* vacancy-compensated Ba-doped Pca2₁ Hf0.5Zr0.5O2, Ba on 3.12% of cation sites and vacancies on 1.56% of O sites, (001)-oriented film at -3% epitaxial strain, biaxial, one Zr16Hf15BaO63 special quasirandom structure, uniform switching through the t-phase: HSE06 on r²SCAN+rVV10 geometries (remark: not checked against measurements; the reversed state isn't stable) barrier to reach the tetragonal phase 56.3 meV per formula unit
* α-quartz silica, S_O-O_i associate, charge +1, spin 1/2, about C1 symmetry, nucleus: Si with 3 O at 1.57 to 1.59 Å and 1 S at 2.17 Å, 2.17 Å from the atom with the most spin: DFT-HSE06 net spin on the atom (in its Voronoi cell) 0.003 electrons, net s spin on the atom (in its PAW sphere) -0.002 electrons, net p spin on the atom (in its PAW sphere) -0.004 electrons
* Ni(CH2CHCH2)Cp adsorbed on Si-terminated NiSi2(111) precovered with 7.8 Cl per nm², 1.15 nm² cell: rev-vdW-DF2 (remark: this method missed its lab check on clean surfaces; it binds differently on the clean surface) change in adsorption energy from the clean surface (positive if weaker) 1.05 eV
* gaseous Sb(OH), name: hydroxoantimony: binary-encounter-Bethe (BEB) theory on G0W0 levels//ωB97X-D3(BJ) (remark: not checked against measurements) electron energy at the peak of the ionization cross section 62 eV
* indium zinc oxide (amorphous, 1 In per 3 Zn), In atom (bonded to 5 O; 3.49 Å from the defect) at an O vacancy with one H 3.5 Å away (charge -1; as H on metal; the missing O was bonded to 1 In and 3 Zn; the metals nearest to the vacant site are Zn at 1.5 Å, Zn at 2.0 Å, Zn at 2.1 Å, In at 2.1 Å and In at 3.5 Å): HSE06 on r²SCAN geometries (remark: such values missed their lab check, which had only other elements; a learned potential made the glass; it may ionize in a larger cell; metals trap two of the electrons, and in HSE06 such forms are almost never as stable as charge +1) quadrupole coupling C_Q of ¹¹⁵In -171 MHz
* transition state of the gas-phase abstraction Nb((CH3)3CN)(N(CH3)2)3 + CH3 → Nb((CH3)3CN)(CH3NCH2)(N(CH3)2)2 + CH4, doublet PES: ωB97X-D3(BJ) magnitude of the imaginary frequency 1466 cm-1, total Hirshfeld charge on the first reactant's atoms 0.05 e, net spin population on the first reactant's atoms 0.44
* Mo substituting for Al at the coincidence interface of Al3Sc(111) with N-terminated WC-type TaN(0001), one solute atom per 0.87 nm², matched at 1:4 surface cells, rotated by 0°, TaN strained by -1.6% and -1.6%: DFT-r2SCAN (remark: this method missed its lab check; an idealized interface, with no sites tried inside the TaN; a lower, rearranged form isn't counted; the conductor would break within itself first; the fracture surfaces are metastable) Rice-Wang change in the work of separation per solute atom (negative if embrittling) (solute on the Al3Sc fracture surface) 0.33 eV, change in the work of separation per area (solute on the Al3Sc fracture surface) 0.06 J/m²
* monoclinic ZrO2 (space group P21/c), La on Zr's site next to N on O's site, charge +3, spin 1/2, on the O site with 3 Zr at a mean 2.09 Å, about C1 symmetry, nucleus: O with 1 N at 1.34 Å, 2 Zr at 2.19 to 2.44 Å and 1 La at 2.40 Å, 1.34 Å from the atom with the most spin: r²SCAN on HSE06 geometries (remark: in a test radical the isotropic part was over 25% off the all-electron value) isotropic ¹⁷O hyperfine coupling a -25.3 MHz, axial ¹⁷O hyperfine coupling b (A∥ = a + 2b) -27.9 MHz
* a shorted capacitor of polar (Pca21) HfO2 (001) between Pt(111) electrodes, 8 cation planes thick, fcc Pt strained to fit the film, abrupt single-domain model, polarization counted from cubic fluorite: r²SCAN+rVV10 (remark: this method missed its lab check; the electrode is strained by up to 6.2%; an electrode reconstructed; includes any change in the interface's bonding) change in the electron barrier on polarization switching (pointing away from the electrode minus toward it) -0.54 eV, effective screening length -0.040 Å
* inward transport of sulfur atoms at the (110)-oriented tantalum surface, S areal density 1.6 nm⁻², initial state: most stable surface site, final state: most stable subsurface site no deeper than 2.15 Å: r²SCAN+rVV10 on rescaled rev-vdW-DF2 geometries (remark: not checked against measurements; the saddle leads to a state with a displaced host atom) overall barrier (without zero-point energy) 3.39 eV
* splitting of surface-bound Al(CH3)2Cl into adsorbed Al(CH3)2 and one chlorine adatom on the aluminum-terminated (110) face of Al3Ti precovered with 8.6 bromine atoms per square nanometer, supercell area of 1.4 nm²: optB88-vdW//rev-vdW-DF2 (remark: the same calculation in rev-vdW-DF2 missed its lab check on clean surfaces' barriers; the layer has a lower arrangement that the search missed; the surface itself rearranges; counts from the reactant's rearranged layer; the top may be too high, as its layer is in a higher form than the reactant's; may include a further rebuilding of the surface; it binds differently on the clean surface; the clean surface's value is doubtful) energy of the transition state less that on the clean surface, both relative to the gas 2.09 eV
* wurtzite gallium nitride (space group P63mc), Ca_Ga-P_N associate, minimum-energy configuration at every charge state: DD-r²SCAN (remark: not checked against measurements) lowest principal value of the elastic dipole (positive if it expands the crystal) (charge 0) 19.2 eV, middle principal value of the elastic dipole (positive if it expands the crystal) (charge 0) 37.8 eV, highest principal value of the elastic dipole (positive if it expands the crystal) (charge 0) 37.8 eV
* cubic boron arsenide, point defect As_B, total magnetic moment 1 μB for q = +1 and 0 μB for q = 0: HISS + one-dimensional multiphonon theory with HSE06 coupling (remark: from an extrapolated curve; other routes probably dominate; such values missed their lab check badly, and real capture can be far faster) direct multiphonon capture cross-section at 300 K (electron capture at charge +1) 5.2e-22 cm²
* hexagonal TiB2 (titanium diboride) (space group P6/mmm), diffusion of interstitial C: r²SCAN+rVV10 on rescaled r²SCAN geometries (remark: not checked against measurements; one hop wasn't confirmed by a DFT saddle, so a barrier may be higher; reaching this path from the most stable site may cost more) migration barrier for diffusion within the (001) plane (without zero-point energy) 0.13 eV, migration barrier for diffusion within the (001) plane (with zero-point energy from r2SCAN) 0.07 eV
* free-standing (100) slab of antipolar orthorhombic (Pbca) HfO2 with 6 cation layers, Miller indices refer to a 10.0 × 5.2 × 5.0 Å cell, 1 O per 26 Å² cell on each surface replaced by 2 Cl each: r²SCAN+rVV10 (remark: not checked against measurements; the bare film is only metastable) energy change from the bare film (per O replaced by 2 Cl, taking up HCl and giving off H2O, negative if favorable) -1.636 eV, change in ionisation energy from the bare film (from the bulk band edge, mean of both faces) 1.06 eV
* gas-phase reaction SiH3(OAc) → SiH3 + OAc: CCSD(T)//PBE0-D3(BJ) (remark: not checked against measurements; the program warned about an electronic state) bond dissociation enthalpy at 298 K 478.5 kJ/mol
* SiH3N(CH3)2(ads) → SiH2N(CH3)2(ads) + H(ads) on CoSi2(110) with mixed Co/Si termination: harmonic transition-state theory on RPBE//rev-vdW-DF2 (remark: it probably has a faster way to split; DFT didn't follow the whole path) log10 of the backward rate constant in s⁻¹ (300 °C, per site at unit coverages) 6.6, log10 of the reaction probability per collision from the gas (300 °C) -8.0
* pristine Nb(110), ordered monolayer of the carboxylic acid C9H18O2 (R-COOH → RCOO* + ½ H2, R = octyl): rev-vdW-DF2 (remark: not checked against measurements; a small difference, which magnifies errors; at one density or more, a carboxylate has bent over, and binds through its carbon too) reaction energy per added molecule (on going from 3.72 to 4.34 per nm², negative if favourable) -3.2 eV, reaction energy per added molecule (on going from 4.34 to 5.21 per nm², negative if favourable) -2.7 eV
* an interstitial O2 molecule in amorphous In-Ga-Zn oxide (In:Ga:Zn = 1:4:1), mean over sites beside voids, Fermi level at the conduction band minimum, against O2 gas: HISS (remark: a learned potential made the glass; not checked against measurements, and a related check on crystals missed; without dispersion) formation energy (charge 0) 1.17 eV, formation energy (charge -1) -0.14 eV, formation energy (charge -2) -1.22 eV
* orthorhombic HfSi2 (hafnium disilicide) (space group Cmcm), C49, cell axes c < a < b, shear loading in the (010)[100] system with the other stress components held at zero: DFT-r2SCAN shortest Hf-Si distance (among the unstrained crystal's neighbours, at the highest stress) 2.65 Å, longest Hf-Si distance (among the unstrained crystal's neighbours, at the highest stress) 3.53 Å, shortest Si-Si distance (among the unstrained crystal's neighbours, at the highest stress) 2.44 Å, longest Si-Si distance (among the unstrained crystal's neighbours, at the highest stress) 2.57 Å
* otherwise uncovered (110) surface of InP, reaction AsH2C(CH3)3(g) + CH3* → AsHC(CH3)3* + CH4(g) (exchange with a surface group; the molecule's H atom bonds to the surface group's C atom, and the rest of the molecule stays on the surface) at a surface In atom, with an H-terminated P neighbour, 1.47 nm² supercell: transition-state theory on rev-vdW-DF2//r²SCAN+rVV10 (remark: not checked against measurements) log10 of the rate constant of crossing the barrier in s⁻¹ (from the adsorbed state, 400 °C) 5.0, log10 of the rate constant of crossing the barrier in s⁻¹ (from the adsorbed state, 550 °C) 6.3, log10 of the rate constant of crossing the barrier in s⁻¹ (from the adsorbed state, 700 °C) 7.2
* gas-phase protolysis Ti(N(CH3)2)4 + (CH3)2NNH2 → Ti(CH3N(CH3)NH)(N(CH3)2)3 + HN(CH3)2: r²SCAN-D4//ωB97X-D3(BJ) (remark: the same calculation in ωB97M-V missed its lab check on transition metals' reaction enthalpies) reaction enthalpy at 298 K -20.9 kJ/mol
* silicon-I, N_Si-Pt_Si associate, total magnetic moment 0 μB for q = +1 and 1 μB for q = 0: DFT-r2SCAN (remark: one charge is never the lowest (negative U); other motions may carry the capture; such barriers missed their lab check, and real ones can be far lower) Marcus capture barrier (electron capture at charge +1) 0.33 eV
* (01-12) facet of InF3, ligand transfer F* + BCl3 → Cl* + BFCl2, which hands Cl to a top In atom (originally bonded to 6 F; already with 2 Cl in place of as many F), 1.17 nm² supercell: RPBE//r²SCAN+rVV10 (remark: not checked against measurements; other bonds change too) reaction energy (from the separated reactants to the adsorbed products, before desorption) 0.13 eV
* the reaction O3* → O2* + O* on Rh(211) precovered with 2.8 CH2CHCH2 per nm², 1.07 nm² cell: rev-vdW-DF2 (remark: this method missed its lab check on clean surfaces' barriers; an adsorbed state may be short-lived; it may split as it lands; the layer rearranges into a higher form than its reference, and a lower one may exist; no saddle, as the path falls straight to the products; the top lies below the separated reactants or products) energy of the proposed path's top above the adsorbed reactant -0.05 eV
* 4H-silicon carbide (space group P63mc), N_C-V_Si associate, hexagonal C site plus cubic (k) Si site, M(q = 0) = 1 μ_B, M(q = -1) = 2 μ_B: DFT-HSE06 (remark: may be a broken-symmetry spin state; such energies were too low in their lab check) vertical emission energy if radiative (electron capture at charge 0) 1.43 eV, vertical photoionization energy (electron release from charge -1) 1.96 eV, vertical emission energy if radiative (hole capture at charge -1) 1.18 eV, vertical photoionization energy (hole release from charge 0) 1.71 eV
* cubic AuAl2 (purple plague) (space group Fm-3m), vanadium incorporated on the Al sublattice: DFT-r2SCAN Bader charge of V 1.14 e, magnetic moment of V 2.29 μB, relaxation volume 2.0 Å³, shortest V-Au distance 2.62 Å, shortest V-Al distance 3.00 Å
* amorphous In2O3, O atom (bonded to 4 In; to 3 In without the defect; 3.33 Å from the defect) at an O vacancy (charge +2; the missing O was bonded to 3 In; nearest metals In at 2.2 Å, In at 2.3 Å, In at 2.4 Å, In at 3.1 Å and In at 3.2 Å): LAK on r²SCAN geometries (remark: such values missed their lab check; a learned potential made the glass) quadrupole coupling C_Q of ¹⁷O 2.13 MHz
* solid Cr(C2HF2N)(CO)5 (C2HF2N has SMILES [C-]#[N+]C(F)F), molecular solid, space group: P-1, formula units per primitive cell: 2: r²SCAN-D4//rev-vdW-DF2 (remark: the same calculation in rev-vdW-DF2 missed its lab check on differences between like compounds; melting and decomposition are ignored; this method overstates metal-organics' vapor pressures, on average over tenfold; a very soft mode may overstate the entropy and pressure) log10 of the vapor pressure in Pa (-75 °C) -4.0, log10 of the vapor pressure in Pa (-25 °C) 0.7, log10 of the vapor pressure in Pa (25 °C) 3.8, sublimation temperature at a vapor pressure of 1 Torr 268 K
* acid dissociation [Zr(C6H5O7)(OH)(H2O)4] ⇌ [Zr(C6H5O7)(OH)2(H2O)2]⁻ + H2O + H⁺ in aqueous solution, ligand, in any protonation state: citrate: PBE0-D3(BJ)/SMD//B3LYP-D4 with no outer waters and a literature proton hydration energy (remark: the same calculation in ωB97M-V/SMD missed its lab check; the method's mean absolute error on like measurements is 4.1 log units) pKa at 25 °C 1.9
* single Al impurity atom in a borosilicate glass of composition four B to 15 Si, q = +1 e, averaged over the simulation cells: DD-PBE0 on r²SCAN geometries (remark: not checked against measurements; the glass is a bond-switching model) barrier to migrate 10 Å from its lowest site 2.46 eV
* gas-phase dissociative electron attachment e⁻ + SbH2(OSiMe3) → SbH(OSiMe3)⁻ + H: ωB97M-V//ωB97X-D3(BJ) (remark: not checked against measurements) thermochemical threshold energy at 0 K 1.33 eV